First-principles data

HfO2(-111) (monoclinic, fluorinated, F coverage 18.3 nm⁻²), surface F atom (bonded to 3 Hf; 3.5 Å below the adsorbate-free surface's top heavy atom; one of 2 alike) beside intact adsorbed AlEt3, coverage = 0.76/nm2; HSE06 ΔSCF on r²SCAN+rVV10 geometries (remark: its lab check passed, but had no case like this; the surface is metastable, as it has a lower form; partly dissociated, with a bond stretched by over 18%; a bond of the surface opens); core-level F 1s binding energy (from the vacuum level of the adsorbate-free surface, calibrated to one measured line) 692.92 eV